First-principles data

orthorhombic Sc3BO6 (Cmc21, #36) by r²SCAN shifted to the HSE06 gap -> long-wavelength refractive index 1.97, high-frequency dielectric constant ε∞ 3.90, index of refraction at 589 nm 2.01, long-wavelength birefringence 0.038, refractive-index anisotropy at 589 nm 0.041, νd 44
K2CaYbSb2 (P-4m2) by r²SCAN+rVV10 shifted to the HSE06 gap -> long-wavelength refractive index 2.33, high-frequency dielectric constant ε∞ 5.43, index of refraction at 589 nm 2.58, long-wavelength birefringence 0.089, refractive-index anisotropy at 589 nm 0.152, energy at which direct absorption first reaches 1 per micrometre 1.90 eV
hexagonal VSr3N3 (P63/m, #176) by r²SCAN shifted to the HSE06 gap -> long-wavelength refractive index 2.54, high-frequency dielectric constant ε∞ 6.47, index of refraction at 589 nm 2.55, long-wavelength birefringence 0.444, refractive-index anisotropy at 589 nm 0.396, energy at which direct absorption first reaches 1 per micrometre 1.63 eV
CoFeV4O12 (P1) by r²SCAN+U shifted to the HSE06 gap -> long-wavelength refractive index 2.22, high-frequency dielectric constant ε∞ 4.92, index of refraction at 589 nm 2.22, long-wavelength birefringence 0.166, refractive-index anisotropy at 589 nm 0.188, energy at which direct absorption first reaches 1 per micrometre 1.86 eV
trigonal UNa2F6 (P-3, #147) by r²SCAN+U shifted to the HSE06 gap -> long-wavelength refractive index 1.53, high-frequency dielectric constant ε∞ 2.34, index of refraction at 589 nm 1.54, long-wavelength birefringence 0.019, refractive-index anisotropy at 589 nm 0.021, νd 68
triclinic Cs7Ca4N45 (P-1, #2) by r²SCAN shifted to the HSE06 gap -> long-wavelength refractive index 1.78, high-frequency dielectric constant ε∞ 3.17, index of refraction at 589 nm 1.82, long-wavelength birefringence 0.415, refractive-index anisotropy at 589 nm 0.455, νd 26
monoclinic NaPH2 (sodium dihydrogen phosphide) (C2/c, #15) by r²SCAN shifted to the HSE06 gap -> long-wavelength refractive index 1.96, high-frequency dielectric constant ε∞ 3.85, index of refraction at 589 nm 2.06, long-wavelength birefringence 0.107, refractive-index anisotropy at 589 nm 0.168, νd 12
orthorhombic NiCeBaS3 (Cmcm, #63) by r²SCAN shifted to the HSE06 gap -> long-wavelength refractive index 3.20, high-frequency dielectric constant ε∞ 10.2, index of refraction at 589 nm 3.00, long-wavelength birefringence 0.870, refractive-index anisotropy at 589 nm 0.368, energy at which direct absorption first reaches 1 per micrometre 1.11 eV
monoclinic OsBr6F2 (P21/c, #14) by r²SCAN+rVV10 shifted to the HSE06 gap -> long-wavelength refractive index 2.50, high-frequency dielectric constant ε∞ 6.27, index of refraction at 589 nm 2.90, long-wavelength birefringence 1.403, refractive-index anisotropy at 589 nm 1.777, energy at which direct absorption first reaches 1 per micrometre 1.93 eV
monoclinic HfCu2SeS2 (C2/m, #12) by r²SCAN shifted to the HSE06 gap -> long-wavelength refractive index 2.89, high-frequency dielectric constant ε∞ 8.36, index of refraction at 589 nm 3.39, long-wavelength birefringence 0.084, refractive-index anisotropy at 589 nm 0.284, energy at which direct absorption first reaches 1 per micrometre 1.93 eV
orthorhombic ZnPt(NH3)4(C2O4)2·4H2O (Immm, #71) by r²SCAN shifted to the HSE06 gap with spin–orbit coupling -> long-wavelength refractive index 1.59, high-frequency dielectric constant ε∞ 2.52, index of refraction at 589 nm 1.61, long-wavelength birefringence 0.166, refractive-index anisotropy at 589 nm 0.177, νd 51
orthorhombic PtAgPS2 (Cmc21, #36) by r²SCAN shifted to the HSE06 gap -> long-wavelength refractive index 3.57, high-frequency dielectric constant ε∞ 12.7, index of refraction at 589 nm 3.91, long-wavelength birefringence 0.054, refractive-index anisotropy at 589 nm 0.727, energy at which direct absorption first reaches 1 per micrometre 1.35 eV
BaCaS2 (P63/mmc) by r²SCAN+rVV10 shifted to the HSE06 gap -> long-wavelength refractive index 2.15, high-frequency dielectric constant ε∞ 4.64, index of refraction at 589 nm 2.25, long-wavelength birefringence 0.046, refractive-index anisotropy at 589 nm 0.068, νd 17
monoclinic MgMn2P2O8 (C2, #5) by r²SCAN+U shifted to the HSE06 gap -> long-wavelength refractive index 1.69, high-frequency dielectric constant ε∞ 2.85, index of refraction at 589 nm 1.70, long-wavelength birefringence 0.008, refractive-index anisotropy at 589 nm 0.008, νd 60
SnRhNb half-Heusler by r²SCAN shifted to the HSE06 gap -> long-wavelength refractive index 4.43, high-frequency dielectric constant ε∞ 19.6, index of refraction at 589 nm 6.33, energy at which direct absorption first reaches 1 per micrometre 1.55 eV, theoretical absorption onset energy minus bandgap 0.24 eV, energy at which direct absorption first reaches 10 per micrometre 1.90 eV
ZnCoRhO4 (Imma) by r²SCAN+U shifted to the HSE06 gap -> long-wavelength refractive index 2.40, high-frequency dielectric constant ε∞ 5.74, index of refraction at 589 nm 2.54, long-wavelength birefringence 0.041, refractive-index anisotropy at 589 nm 0.044, energy at which direct absorption first reaches 1 per micrometre 2.91 eV
monoclinic Ti3Y3O8Se2 (P21/m, #11) by r²SCAN+U shifted to the HSE06 gap -> long-wavelength refractive index 2.34, high-frequency dielectric constant ε∞ 5.48, index of refraction at 589 nm 2.54, long-wavelength birefringence 0.216, refractive-index anisotropy at 589 nm 0.331, energy at which direct absorption first reaches 1 per micrometre 2.13 eV
PbBiO2F (P3m1) by r²SCAN+rVV10 shifted to the HSE06 gap -> long-wavelength refractive index 2.25, high-frequency dielectric constant ε∞ 5.08, index of refraction at 589 nm 2.34, long-wavelength birefringence 0.019, refractive-index anisotropy at 589 nm 0.022, νd 18
MgZn2Te3 (Cc) by r²SCAN+rVV10 shifted to the HSE06 gap -> long-wavelength refractive index 2.57, high-frequency dielectric constant ε∞ 6.59, index of refraction at 589 nm 2.79, long-wavelength birefringence 0.006, refractive-index anisotropy at 589 nm 0.014, energy at which direct absorption first reaches 1 per micrometre 2.63 eV
orthorhombic C8H8Cl4N4Zn (Cmcm, #63) by r²SCAN+rVV10 shifted to the HSE06 gap -> long-wavelength refractive index 1.83, high-frequency dielectric constant ε∞ 3.36, index of refraction at 589 nm 1.89, long-wavelength birefringence 0.102, refractive-index anisotropy at 589 nm 0.121, νd 19
monoclinic Al4Na3KSe6 (C2/m, #12) by r²SCAN+rVV10 shifted to the HSE06 gap -> long-wavelength refractive index 2.28, high-frequency dielectric constant ε∞ 5.18, index of refraction at 589 nm 2.42, long-wavelength birefringence 0.054, refractive-index anisotropy at 589 nm 0.043, νd 11
Na3Cd2NpS6 (C2/m) by r²SCAN shifted to the HSE06 gap -> long-wavelength refractive index 2.50, high-frequency dielectric constant ε∞ 6.24, index of refraction at 589 nm 2.88, long-wavelength birefringence 0.200, refractive-index anisotropy at 589 nm 0.742, energy at which direct absorption first reaches 1 per micrometre 1.70 eV
Pb2SCl2 (P-3m1) by r²SCAN shifted to the HSE06 gap with spin–orbit coupling -> long-wavelength refractive index 2.63, high-frequency dielectric constant ε∞ 6.90, index of refraction at 589 nm 2.95, long-wavelength birefringence 0.158, refractive-index anisotropy at 589 nm 0.240, energy at which direct absorption first reaches 1 per micrometre 1.94 eV
RbAgFe2Cl8 (C2/m) by r²SCAN+U+rVV10 shifted to the HSE06 gap -> long-wavelength refractive index 1.84, high-frequency dielectric constant ε∞ 3.37, index of refraction at 589 nm 1.96, long-wavelength birefringence 0.037, refractive-index anisotropy at 589 nm 0.093, energy at which direct absorption first reaches 1 per micrometre 2.70 eV
monoclinic EuBS3O12 (C2/c, #15) by r²SCAN shifted to the HSE06 gap -> long-wavelength refractive index 1.66, high-frequency dielectric constant ε∞ 2.74, index of refraction at 589 nm 1.74, long-wavelength birefringence 0.069, refractive-index anisotropy at 589 nm 0.126, energy at which direct absorption first reaches 1 per micrometre 2.74 eV
triclinic C28H28CuN14 (P-1, #2) by r²SCAN+rVV10 shifted to the HSE06 gap -> long-wavelength refractive index 1.74, high-frequency dielectric constant ε∞ 3.01, index of refraction at 589 nm 1.76, long-wavelength birefringence 0.134, refractive-index anisotropy at 589 nm 0.145, νd 36
SrZnOS (P63mc) by r²SCAN shifted to the HSE06 gap -> long-wavelength refractive index 2.07, high-frequency dielectric constant ε∞ 4.27, index of refraction at 589 nm 2.13, long-wavelength birefringence 0.134, refractive-index anisotropy at 589 nm 0.158, νd 22
monoclinic C8H10K2O10 (P21/c, #14) by r²SCAN+rVV10 shifted to the HSE06 gap -> long-wavelength refractive index 1.59, high-frequency dielectric constant ε∞ 2.53, index of refraction at 589 nm 1.60, long-wavelength birefringence 0.119, refractive-index anisotropy at 589 nm 0.126, νd 63
CeCmV2O8 (I-4m2) by r²SCAN+U shifted to the HSE06 gap -> long-wavelength refractive index 2.06, high-frequency dielectric constant ε∞ 4.24, index of refraction at 589 nm 2.11, long-wavelength birefringence 0.217, refractive-index anisotropy at 589 nm 0.191, energy at which direct absorption first reaches 1 per micrometre 1.87 eV
monoclinic ErNd2Tl3Se6 (C2/m, #12) by r²SCAN+rVV10 shifted to the HSE06 gap -> long-wavelength refractive index 2.74, high-frequency dielectric constant ε∞ 7.53, index of refraction at 589 nm 3.02, long-wavelength birefringence 0.058, refractive-index anisotropy at 589 nm 0.076, energy at which direct absorption first reaches 1 per micrometre 2.67 eV
triclinic VCd2CsCl8 (P-1, #2) by r²SCAN+U+rVV10 shifted to the HSE06 gap -> long-wavelength refractive index 1.80, high-frequency dielectric constant ε∞ 3.26, index of refraction at 589 nm 1.85, long-wavelength birefringence 0.073, refractive-index anisotropy at 589 nm 0.090, νd 24
tetragonal Cs2SeBr2F4 (I4/mmm, #139) by r²SCAN+rVV10 shifted to the HSE06 gap -> long-wavelength refractive index 2.19, high-frequency dielectric constant ε∞ 4.78, long-wavelength birefringence 1.124, refractive-index anisotropy at 589 nm 3.385, energy at which direct absorption first reaches 1 per micrometre 2.27 eV, theoretical absorption onset energy minus bandgap 0.00 eV